Computed values

| crystal | space group | case | functional | remark | result |
|---|---|---|---|---|---|
| otherwise H-covered Si(110) | - | reaction GeCl2(g) → GeCl2* (addition to dangling bonds; the Ge atom bridges the two sites) at two bonded surface atoms (bare Ge and bare Ge), 1.25 nm² cell | rev-vdW-DF2//r²SCAN+rVV10 | not checked against measurements; one of the step's bonds has already formed | E_ads of the unreacted molecule (negative = bound) -0.78 eV |
| amorphous HfO2 with 6.7 OH per nm² | - | reaction [C4H9S]* + Hf(MeCp)2Me2 → Me* + [C4H9S]Hf(MeCp)2Me (Hf(MeCp)2Me2 = dimethylbis(methylcyclopentadienyl)hafnium) at a full inhibitor layer of butanethiol (bound by BuSH + OH* → C4H9S* + H2O; 3.3 per nm²), less one molecule per cell,, 1.19 nm² cell | r²SCAN+rVV10 | not checked against measurements; one patch of a glass that a learned potential made | ETS − E(separated reactants) 0.41 eV; ETS − EIS, with the adsorbed state as initial state (IS) 1.29 eV; E(adsorbed products) − E(separated reactants) 0.42 eV; reaction energy including product desorption, relative to the separated reactants 1.58 eV |
| uncovered (111) face of iridium | - | Cl atom (bonded to Si) of intact adsorbed SiCl4, adsorbed at an areal density of 0.98/nm² | r²SCAN ΔSCF on r²SCAN+rVV10 geometries | not checked against measurements; at best metastable, as a reacted form is lower | initial-state contribution to the Cl 2p3/2 core-level shift relative to Cl bonded to Si in gas-phase SiCl4, with the work function of the adsorbate-free surface added -0.12 eV |
| amorphous InGaZnO4 generated with a cooling rate of 3 K/ps | - | O atom (bonded to 1 In and 2 Ga; 2.62 Å from the defect) at an O vacancy holding one H (charge -1; as H on metal; the missing O was bonded to 3 In; nearest metals In at 1.9 Å, In at 1.9 Å, In at 2.0 Å, Zn at 2.9 Å and Ga at 3.5 Å) | r2SCAN | not checked against measurements; a learned potential made the glass; metals trap two of the electrons, and in HSE06 such forms are almost never as stable as charge +1; includes a lasting rearrangement of the glass; without the cell's charged background, about 0.2 eV higher per unit of positive charge; with the core hole its sign may differ | initial-state O 1s core-level binding energy shift relative to the O average in the defect-free film 0.23 eV; initial-state O 1s core-level binding energy shift relative to the same atom in the defect-free structure -0.36 eV |
| wurtzite GaN | - | boron replacing gallium, charge 0, C3v symmetry, atom: the defect's B, with 4 N as neighbours | r2SCAN | - | highest single-atom vibrational wavenumber with all other atoms frozen 628 cm⁻¹; middle principal Einstein frequency of the atom with the rest of the lattice held fixed 618 cm⁻¹; Einstein-oscillator wavenumber ν̃_E for one atom vibrating along its axis of smallest force constant in an otherwise rigid lattice 610 cm⁻¹ |
| bulk solid phase of ZnCl2 | Pna21 | etch reaction ZnCl2(s) + CH3CN(g) → ZnCl2(CH3CN)(g) | ωB97M-V//r²SCAN+rVV10 | only r2SCAN+rVV10 has a lab check's verdict | overall energy of reaction per atom etched 0.94 eV |
| gaseous SbH2(SiH3) | - | - | PBE0-D3(BJ) | - | d_Sb-H (central atom-ligand bond) 1.709 Å; d_Sb-Si (central atom-ligand bond) 2.574 Å; IAO partial charge of the central Sb atom 0.16 e; q_Bader(Sb), central atom 0.58 e |
| gas-phase dissociative ionization e⁻ + Ir(hfac)(CO) → Ir(CO)⁺ + hfac + 2 e⁻ | - | hfac: hexafluoroacetylacetonato | ωB97M-V//ωB97X-D3(BJ) | not checked against measurements | thermodynamic threshold energy at 0 K 12.08 eV |
| gas-phase ion-pair formation e⁻ + Ir(acac)(CO)2 → Ir(CO)2⁺ + acac⁻ + e⁻ | - | acac: acetylacetonato | B2GP-PLYP-D3(BJ)//ωB97X-D3(BJ) | not checked against measurements; a ground state's spin is unsure | thermodynamic threshold energy at 0 K 10.49 eV |
| gas-phase Mn(OH)(CO)3 fragmentation yielding Mn(CO)3 and OH | - | - | PBE0-D3(BJ)//ωB97X-D3(BJ) | not checked against measurements; the double hybrid and the other functionals disagree | ΔE_diss(0 K) 3.90 eV |
| Rh_Nb substitutional defect in amorphous NbN | - | averaged over sites | PBEsol on r²SCAN geometries | not checked against measurements; a learned potential made the glass; sites were chosen for an easy hop of the host's atom | E_bind to an adjacent Nb vacancy (> 0 for attraction) -0.08 eV |
| decomposition of surface-bound ZnCl2 to surface-bound ZnCl and Cl on Rh(111) with 11.9 coadsorbed Zn atoms per nm² | - | slab cell with a surface area of 1.01 nm² | optB88-vdW//rev-vdW-DF2 | the same calculation in rev-vdW-DF2 missed its lab check on clean surfaces' barriers; the surface itself rearranges; an adsorbed state may be short-lived | activation energy from the adsorbed reactant 0.01 eV |
| amorphous Al2O3 with 7.2 OH per nm² | - | reaction O-H* + Hf(MeCp)2Me2 → O-Hf(MeCp)2Me* + CH4 (Hf(MeCp)2Me2 = dimethylbis(methylcyclopentadienyl)hafnium), 2.22 nm² cell, gas at 10 Pa | transition-state theory on HSE06-D3(BJ)//r²SCAN+rVV10 | r2SCAN+rVV10 missed its lab check on sticking probabilities; one patch of a glass that a learned potential made; the slab has a lower form | log10 kr (reverse reaction, kr in s⁻¹) at 250 °C -9.2; log10 of the reaction probability per impingement at T = 250 °C -0.1 |
| isolated neutral Kr–Pb atom pair | - | lowest electronic state found, unrestricted calculation | scalar-relativistic r²SCAN | - | 2M_S at R = 2.4 Å 2; 2M_S at R = 2.6 Å 2; 2M_S at R = 2.8 Å 2; 2M_S at R = 3 Å 2; 2M_S at R = 3.25 Å 2 |
| ion-pair dissociation of gaseous BiBr into Bi⁺ and Br⁻ by electron impact | - | - | CCSD(T)//ωB97X-D3(BJ) | not checked against measurements; an atom's spin-orbit lowering may be too small | thermodynamic threshold energy at 0 K 6.52 eV |
| hydroxylated bixbyite In2O3(111) with 3.4×10¹⁴ cm⁻² bridging OH groups | - | reaction O-H* + Hf(NMe2)4 → O-Hf(NMe2)3* + HNMe2 (first ligand exchange), in-plane supercell area 1.78 nm² | transition-state theory on HSE06-D3(BJ)//r²SCAN+rVV10 | r2SCAN+rVV10 missed its lab check on barriers; a barrierless path may exist; a lower path may exist; the products lie above the transition state | log₁₀ of the first-order rate constant for reaction from the adsorbed state, in s⁻¹, at 100 °C 11.4; log₁₀ of the first-order rate constant for reaction from the adsorbed state, in s⁻¹, at 200 °C 11.7; log₁₀ of the first-order rate constant for reaction from the adsorbed state, in s⁻¹, at 300 °C 11.9; log₁₀ of the first-order rate constant for reaction from the adsorbed state, in s⁻¹, at 400 °C 12.1 |
| gas-phase reaction Si(OCH3)3(CH2CH2CH3) + SiH(NH2)3 → SiH(OCH3)2(CH2CH2CH3) + Si(NH2)3(OCH3) | - | second reactant: a molecular model of a hydride on nitride; surface modeled: silicon nitride | r²SCAN-D4 on a saddle from the learned potential OrbMol-v2 | not checked against measurements; DFT didn't confirm this saddle | Eel(TS) − ΣE_el(isolated reactants) for the singlet path 64.3 kJ/mol |
| ordered Hf0.5Zr0.5O2 | Cmmm, no. 65 | arsenic at an interstitial site | DD-RSH-CAM | a lower state may be missing; a charge may not be stable; the carriers may be the host's own; this method missed its lab check | (5−/4−) level relative to the valence band maximum 5.82 eV; (5−/4−) level's depth below the conduction band minimum 0.63 eV |
| the reaction CH3N* → CH2N* + H* on Si-terminated IrSi(011) (axes b < a < c) | - | - | harmonic transition-state theory on r²SCAN+rVV10//rev-vdW-DF2 | the same calculation in rev-vdW-DF2 missed its lab check on barriers | log10 of the forward rate coefficient in s⁻¹ at 200 °C 10.5; log10 of the forward rate coefficient in s⁻¹ at 300 °C 10.9; log10 of the forward rate coefficient in s⁻¹ at 400 °C 11.1; log10 of the reverse rate constant in s⁻¹ at 300 °C, per site at unit coverages 7.3 |
| the gas-phase reaction GaHMe2 → GaMe2 + H | - | - | PBE0-D3(BJ) | not checked against measurements | bond strength as the dissociation enthalpy at T = 298 K 323.8 kJ/mol; ΔS of reaction at T = 298 K and p = 1 bar 115 J/(mol K) |
| O(2×2)/Ru(0001) surface with hcp-site O at 1/4 ML coverage | - | Cl atom (in Cl4Si2; bonded to Si, and to Ru of the surface; Cl-Si 2.13 Å, Cl-surface Ru 2.55 Å) of reacted Si2Cl6 (split into Cl4Si2 (on O and Ru) and 2 × Cl (on Ru)), adsorbed at an areal density of 0.99/nm² | r²SCAN+rVV10 | other products may be lower | vertical distance above the highest heavy atom of the adsorbate-free surface 1.3 Å |
| amorphous mixed oxide of indium, gallium and zinc in the atomic proportions 4:2:3 | - | In atom (bonded to 5 O at 2.12 to 2.36 Å), quenched structure 5, no defects | r²SCAN with semicore states | such values missed their lab check, which had only other elements; a learned potential made the glass | ¹¹⁵In quadrupole coupling C_Q (eQV_zz/h) 301 MHz |
| vapor-phase conversion of SnCl2 and Al(CH3)3 into Sn(CH3)Cl and Al(CH3)2Cl by exchange of ligands | - | - | ωB97X-D3(BJ) | - | Sn–Cl bond distance (reacting bond, first reactant) 2.35 Å; BO_Mayer(Sn–Cl) of the reacting bond in reactant 1 1.01; Sn Hirshfeld charge (first reactant) 0.49 e; length of the aluminum–carbon bond that reacts in the second reactant 1.96 Å; Mayer bond index for the Al-C bond that reacts in the second reactant 1.05; Hirshfeld charge on Al in the second reactant 0.59 e |
| molecular O2 interstitial defect in amorphous InZnO (In/Zn = 1/3) | - | at a site beside a void where it rests at charge 0 as a triplet O2 molecule, with O bonded to Zn at 2.23 Å, and O bonded to In at 2.48 Å, Fermi level at the conduction band minimum, against O2 gas | HISS | a learned potential made the glass; not checked against measurements, and a related check on crystals missed; without dispersion; one site in one model | E^f (q = 0) 1.98 eV; E^f (q = -1) 0.27 eV; E^f (q = -2) -0.34 eV |
| gas-phase dissociative electron attachment e⁻ + nBuSH → CH3CH2CH2CHSH⁻ + H | - | parent molecule: 1-butanethiol | r²SCAN-D4//ωB97X-D3(BJ) | not checked against measurements | thermodynamic threshold energy at 0 K 3.23 eV |
| a-InGaZnO (In:Ga:Zn = 1:4:1) with one O atom replaced by N | - | on a threefold-coordinated O site with Ga neighbors at 1.83, 1.92 and 2.15 Å in the pristine host | HSE06 | a learned potential made the glass; not checked against measurements, and a related check on crystals missed; a single hole may be bound too weakly; one site in one model; includes a lasting rearrangement of the glass | effective electron correlation energy (U) -0.42 eV |
| LiNbO3-type LiTaO3 | - | fluorine at an interstitial site | DD-RSH-CAM | a lower state may be missing; the carriers may be the host's own; a charge may not be stable; the guest may have taken a host atom's site; a further charge may be stable; this method missed its lab check | upper limit of the stable charge-state range 5 e |
| SiBCN glass (H atomic fraction 8%, model stoichiometry Si28B24N54C8H10) | - | reaction Si-N + NH3 → Si-NH2 + H-N of one molecule with one Si-N bond, one site chosen for a low TS energy: bond length 1.71 Å, Si under attack bound to 2 N and 1 C, departing N bound to 3 Si at 112° and 114° from the bond | rev-vdW-DF2 on r²SCAN+rVV10 geometries | the same calculation in r2SCAN+rVV10 missed its lab check on reaction energies; the glass is a bond-switching model; this glass's gap and easiest reactions may be those of defects; the attacked bond doesn't fully break | ΔrE relative to the infinitely separated molecule and glass, negative if exoergic -0.77 eV |
| EtSH adsorbed on bare Cu(111) | - | coverage 1.14 per nm², intact | RPA@PBEsol//r²SCAN+rVV10 | this method missed its lab check | adsorption energy E_ads (negative = exothermic) -0.57 eV |
| H-covered Pt(111) surface (atomic H adlayer) | - | slab cell with a surface area of 1.29 nm² | harmonic free energies on RPBE//rev-vdW-DF2 | rough, and ignores reactions | θeq at 200 °C and 10 Pa H2 0.0 per nm²; θeq at 300 °C and 10 Pa H2 0.0 per nm²; θeq at 400 °C and 10 Pa H2 0.0 per nm² |
| decomposition of surface-bound MoO2Br2 to surface-bound MoO2Br and Br on Mo(110) with 14.3 coadsorbed Zn atoms per nm² | - | slab cell with a surface area of 1.12 nm² | optB88-vdW//rev-vdW-DF2 | the same calculation in rev-vdW-DF2 missed its lab check on clean surfaces' barriers; the barrier may be far too high, as the path may not begin at the reactant's lowest pose; DFT didn't follow the whole path | activation energy from the adsorbed reactant 0.48 eV; ETS relative to the gas-phase reactant -0.97 eV |
| WOI3 on Si-terminated tetragonal WSi2(112) | - | - | optB88-vdW//rev-vdW-DF2 | the same calculation in rev-vdW-DF2 missed its lab check; the surface itself rearranges; some starts fell apart, so it may be short-lived | E_ads (negative if bound) -3.67 eV; formation energy relative to W(s), HI(g), H2O(g) and H2(g) -4.44 eV |